PBEsol+SOC gives TbCo2B2 (I4/mmm, tetragonal) (remark: not the ground state) a density of states within about 0.2 eV of the Fermi energy of 1.335 states/eV per atom, a maximum spin magnetic moment on a single atom of 5.775 Bohr magnetons and a maximum on-site orbital magnetic moment (absolute value) of 1.392 Bohr magnetons.

rSCAN predicts that TiP-type ZrAs (+5.4% shear strain between [11-20] and [0001]) has a density of states within about 0.2 eV of the Fermi energy of 0.321 states/eV per atom, a strain energy of 21.33 meV per atom and a shear stress of 6.170 GPa.

r²SCAN gives NaAgCdPbO4 (I-4, tetragonal) a density of states within about 0.2 eV of the Fermi energy of 0.267 states/eV per atom.

TM predicts that ScZr4 (I4/m) has a density of states within about 0.2 eV of the Fermi energy of 1.480 states/eV per atom.

r2SCAN+SOC predicts that SrAg2Al (R3m, rhombohedral) (on the lattice of SrAg2Zn) has a density of states within about 0.2 eV of the Fermi energy of 0.495 states/eV per atom and an average vF of 6.713 10⁵ m/s.

r2SCAN-L predicts that YPdCu4 (R3m, rhombohedral) (on the lattice of YPdAu4) has a density of states within about 0.2 eV of the Fermi energy of 0.531 states/eV per atom.

r²SCAN gives BaAl2As2 (R-3m, rhombohedral) a density of states within about 0.2 eV of the Fermi energy of 0.062 states/eV per atom.

MS0 gives Sn4SiGe3 (R3m) a density of states within about 0.2 eV of the Fermi energy of 0.099 states/eV per atom.

LDA gives Mg3Ga (Pm-3m, cubic) a density of states within about 0.2 eV of the Fermi energy of 0.380 states/eV per atom and an average vF of 10.34 10⁵ m/s.

GGA-PBEsol predicts that MnIr2 (Cmmm, orthorhombic) has a density of states within about 0.2 eV of the Fermi energy of 1.013 states/eV per atom, a spin polarization P close to the Fermi level of 8.67 % and a maximum spin magnetic moment on a single atom of 2.120 Bohr magnetons.

LDA predicts that CsCl-type IrAl has a density of states within about 0.2 eV of the Fermi energy of 0.256 states/eV per atom and an average vF of 3.806 10⁵ m/s.

r²SCAN gives Hf2ScN (P6_3/mmc, hexagonal) (+1.2% uniaxial strain along [11-20]) a density of states within about 0.2 eV of the Fermi energy of 0.808 states/eV per atom, a strain energy of 1.751 meV per atom and a uniaxial stress σ (positive in tension) of 2.660 GPa.

GGA-PBEsol gives Zr2AlC (R-3m, rhombohedral) a density of states within about 0.2 eV of the Fermi energy of 0.358 states/eV per atom, an average vF of 4.570 10⁵ m/s, a Drude ħω_p (rms average over x, y and z) of 3.849 eV, an intraband plasma frequency ωp (E ∥ ab) of 4.422 eV, a Drude plasma energy ħω_p along the c axis of 2.307 eV and an orientation-averaged ρλ product of 18.29 10⁻¹⁶ Ω m².

r2SCAN-L predicts that Zr4PtCu (I422, tetragonal) has a density of states within about 0.2 eV of the Fermi energy of 1.091 states/eV per atom.

revTPSS predicts that CaPd2Sb (R-3m, rhombohedral) (on the lattice of SrPd2Sb) has a density of states within about 0.2 eV of the Fermi energy of 0.411 states/eV per atom and an average vF of 6.522 10⁵ m/s.

rVV10+SOC gives Ba2PdLi (R3m, rhombohedral) (on the lattice of Ba2NiLi) a density of states within about 0.2 eV of the Fermi energy of 0.977 states/eV per atom.

r2SCAN+SOC gives Y3Au2 (Cmmm, orthorhombic) a density of states within about 0.2 eV of the Fermi energy of 1.015 states/eV per atom.

HSE predicts that Pd8Te (I4/mmm) (+2% uniaxial strain along [001], other dimensions held) has a density of states within about 0.2 eV of the Fermi energy of 0.578 states/eV per atom, a strain energy of 3.631 meV per atom and a uniaxial stress σ (positive in tension) of 3.688 GPa.

HISS predicts that CaRu2GeAs (I4mm, tetragonal) (on the lattice of SrRu2GeAs) has a density of states within about 0.2 eV of the Fermi energy of 0.359 states/eV per atom.

LDA predicts that Nb2Ni (I4/mcm) has a density of states within about 0.2 eV of the Fermi energy of 1.214 states/eV per atom.

LDA predicts that IrPt3Rh4 (R-3m) (at 4.5 GPa) has a density of states within about 0.2 eV of the Fermi energy of 1.427 states/eV per atom.

PBEsol+D3(BJ) predicts that Au4AgSn3 (Pmm2, orthorhombic) (+2% uniaxial strain along [001]) has a density of states within about 0.2 eV of the Fermi energy of 0.387 states/eV per atom.

BLYP predicts that TiReSi (P-62m, hexagonal) has a density of states within about 0.2 eV of the Fermi energy of 0.266 states/eV per atom.

In the lab, unstrained FePd (CuAu (L1_0) type, ordered, P4/mmm) shows an ordered moment of 2.9 μB (for Fe, extrapolated to 0 K, neutron diffraction and magnetization). GGA-PBEsol gives FePd (I4_1/amd, tetragonal) (+1% biaxial strain in the (001) plane) a density of states within about 0.2 eV of the Fermi energy of 1.039 states/eV per atom, an average vF of 2.855 10⁵ m/s, a spin polarization P close to the Fermi level of -73.05 %, a maximum spin magnetic moment on a single atom of 2.955 Bohr magnetons, a strain energy of 1.900 meV per atom and an average in-plane normal stress (+ tensile, − compressive) of 2.139 GPa.

vdW-DF-cx gives HfNbMo3 (R3m, rhombohedral) (on the lattice of TaNbMo3) a density of states within about 0.2 eV of the Fermi energy of 0.677 states/eV per atom.

LDA predicts that Ba2CuNiGe6 (Amm2, orthorhombic) (at 2 GPa) has a density of states within about 0.2 eV of the Fermi energy of 0.331 states/eV per atom.

In experiments on CoNi (Fm-3m), the ordered moment is 1.8 μB (for Co, neutron diffraction). GGA-PBEsol predicts that CoNi (Pm-3m, cubic) has a density of states within about 0.2 eV of the Fermi energy of 1.787 states/eV per atom, an average vF of 2.192 10⁵ m/s, a spin polarization P close to the Fermi level of -79.70 % and a maximum spin magnetic moment on a single atom of 1.656 Bohr magnetons.

HSE gives Hf2CrN3 (Immm, orthorhombic) (+0.75% biaxial strain in the (001) plane) a density of states within about 0.2 eV of the Fermi energy of 0.174 states/eV per atom, a spin polarization P close to the Fermi level of -11.79 %, a maximum spin magnetic moment on a single atom of 2.944 Bohr magnetons, a strain energy of 2.139 meV per atom and an average in-plane normal stress (+ tensile, − compressive) of 3.948 GPa.

optB88-vdW predicts that BaScPd2Ga2 (P-3m1, trigonal) (on the lattice of BaYPd2Ga2) has a density of states within about 0.2 eV of the Fermi energy of 0.832 states/eV per atom.

LDA predicts that VNb2 (Cmmm) has a density of states within about 0.2 eV of the Fermi energy of 1.673 states/eV per atom.

r²SCAN gives Y3PdZn3Si2 (P-62m, hexagonal) a density of states within about 0.2 eV of the Fermi energy of 0.398 states/eV per atom.

r2SCAN+D3(BJ) predicts that LaAuSn (P63mc) (+2% biaxial strain in the (0001) plane, other dimensions held) (remark: doubtful: the average over energy may be far from the value at the Fermi level itself, and can even change the other way) has a density of states within about 0.2 eV of the Fermi energy of 0.216 states/eV per atom.